crystal; space group; method; ΔE to next VB (same spin) [eV]
LaPtCrO6; P-31c; r2SCAN; 0.08